hexagonal Be (beryllium) [P63/mmc], (01-12) cleavage, fracture between atomic planes initially 0.44 Å apart, faces reconstructed with lateral cell size 2.26 × 10.60 Å
functional: PBEsol on rescaled r2SCAN geometries
remark: not checked against measurements
relaxed cleavage energy (sum over both faces, most stable structure found in r2SCAN): 4.65 J/m^2

gas-phase ligand exchange TiCpCl3 + Al(CH3)3 → Ti(CH3)CpCl2 + Al(CH3)2Cl
functional: transition-state theory with Eckart tunneling on ωB97M-V//ωB97X-D3(BJ)
remark: not checked against measurements; overstated, as the saddle lies below the reactants
log10 rate constant (cm3 molecule-1 s-1, 100 °C, high-P limit): -17.3
log10 rate constant (cm3 molecule-1 s-1, 200 °C, high-P limit): -17.2
log10 rate constant (cm3 molecule-1 s-1, 300 °C, high-P limit): -17.1
log10 rate constant (cm3 molecule-1 s-1, 400 °C, high-P limit): -16.9

the reaction Al(CH3CH(CH2)CH3)2* + RhF6* → Al(CH3CH(CH2)CH3)2F* + RhF5* on Al/Rh-terminated RhAl(110)
functional: harmonic transition-state theory on RPBE//rev-vdW-DF2
remark: further bonds break past the saddle
log10 of the site-normalized backward rate constant in s⁻¹ at unit coverages, 300 °C: -20.3

clean Si0.75Ge0.25(001)-2×1, reaction AsH3(g) → AsH2* + H* (dissociative adsorption) at the two atoms of one dimer (bare Si and bare Si), 2.41 nm² cell
functional: HSE06-D3(BJ)//r2SCAN+rVV10
remark: r2SCAN+rVV10 missed its lab check on barriers; one random arrangement of the alloy
Ea (relative to the adsorbed state): 0.68 eV
apparent barrier referenced to separated reactants: -0.49 eV
reverse barrier height Eb,rev: 2.04 eV